1. FeRhSe2 (P-4m2, #115): r²SCAN+rVV10 resistivity times mean free path along worst axis 230 ×10⁻¹⁶ Ω m²
2. Zr5Au3B (P6_3/mcm, #193): DFT (r2SCAN) resistivity times mean free path along worst axis 44.8 ×10⁻¹⁶ Ω m²
3. Ti2VTe6 (C2/m): r²SCAN+rVV10 resistivity times mean free path along worst axis 94.1 ×10⁻¹⁶ Ω m²
4. La3YSc3Se8 (R-3m, #166): r²SCAN+rVV10 resistivity times mean free path along worst axis 28.4 ×10⁻¹⁶ Ω m²
5. ScNi2In (P63/mmc): DFT (r2SCAN) resistivity times mean free path along worst axis 12.7 ×10⁻¹⁶ Ω m²
6. Hf4TaFe5 (P4/mmm, #123): DFT (r2SCAN) resistivity times mean free path along worst axis 19.4 ×10⁻¹⁶ Ω m²
7. BaSrAs6 (Cm): r²SCAN+rVV10 resistivity times mean free path along worst axis 754 ×10⁻¹⁶ Ω m²
8. TaPd12Sn3 (P4/mmm, #123): DFT (r2SCAN) resistivity times mean free path along worst axis 243 ×10⁻¹⁶ Ω m²